Calculations on ZnGaBO4 [I-4, no. 82] with HSE06 yield an energy of formation of -2.1 eV per atom.
With r2SCAN+rVV10, we obtain for stannous bromide [Pnma, no. 62] an energy of formation of -0.8 eV per atom. Experiment gives it a formation enthalpy of -266.1 kJ/mol (298 K).